crystal  symmetry  system  theory  remark  E_f [eV per atom]  measured
tetragonal Ba2PtF6 (barium platinum fluoride)  I4/mmm, tetragonal  -  r²SCAN  doubtful: a missing or small moment may come from starting with too little spin, or none  -3.1  -
trigonal LaFeN2 (lanthanum iron nitride)  P3121, trigonal  -  MACE-MPA-0 (machine-learned potential)  -  -0.9  -
rhombohedral Sr3Bi2O4Te2  R-3m, rhombohedral  -  rVV10  -  -1.8  -
triclinic ordered In0.2Ga0.8As0.2P0.2Sb0.6  P1, triclinic  -  r²SCAN  -  -0.3  -
tetragonal Al5N3Sb2  I4/mmm, tetragonal  -  r2SCAN+D4  doubtful: it includes the strain energy of another functional's geometry  -0.4  -
tetragonal Li2MgGeS4  I-4, tetragonal  -  PET-MAD-S 1.6 (machine-learned potential)  -  -1.2  -
orthorhombic ordered Hg0.25Zn0.75S  Amm2, orthorhombic  Ima2 order  HSE06  -  -0.7  -
YScGe2O7  C2  -  MACE-MPA-0+D3(BJ) (machine-learned potential)  -  -2.8  -
Ga7AlS8  P3m1  -  optB88-vdW  doubtful: it includes the strain energy of another functional's geometry  -0.8  -
orthorhombic SnHg3Se2Te2  Cmm2, orthorhombic  -  BEEF-vdW  -  -0.1  -
rhombohedral BeCd3Te3S  R3m, rhombohedral  -  TPSS  doubtful: it includes the strain energy of another functional's geometry  -0.4  -
monoclinic CsAgAu2Se2 (cesium silver gold selenide)  C2/c, monoclinic  -  HSE06  -  -0.6  -
cubic InCoSb (indium cobalt antimonide)  F-43m, cubic  -  r²SCAN  -  0.0  -
rhombohedral Al7As3Bi4  R3m, rhombohedral  -  PBEsol  -  -0.1  -
tetragonal ordered Hf0.5Zr0.5TiVRu  P-4m2, tetragonal  -  r²SCAN  not the ground state; doubtful  -0.4  -
tetragonal Ti8AgPdZn2 intermetallic  I4/mmm, tetragonal  -  LDA  doubtful: it includes the strain energy of another functional's geometry  -0.2  -
double perovskite Ca2LaTaO6  -  -  PBEsol  -  -3.2  -
tetragonal Cd2ZnS2Se  I4mm, tetragonal  -  LDA  -  -0.5  -
tetragonal Ta2Al intermetallic  I4/mmm, tetragonal  -  PBEsol  -  -0.1  Ta2Al (P42/mnm): formation enthalpy -34.2 kJ/mol (298 K, Knudsen effusion mass spectrometry)
Mg3Ag2P2Te  P4/mmm  -  SevenNet-l3i5 (machine-learned potential)  -  -0.3  -
Hf5Pd2  I4/mmm  -  LAK  doubtful: it includes the strain energy of another functional's geometry  -0.2  -
rhombohedral RbK2Cu3P2 (rubidium potassium copper phosphide)  R-3m, rhombohedral  -  r²SCAN  -  -0.4  -
tetragonal Y4HfNi5 intermetallic  P4/mmm, tetragonal  -  MACE-MPA-0 (machine-learned potential)  -  -0.4  -
hexagonal Pd2Sn3 intermetallic  P63/mmc, hexagonal  -  rev-vdW-DF2  -  -0.3  -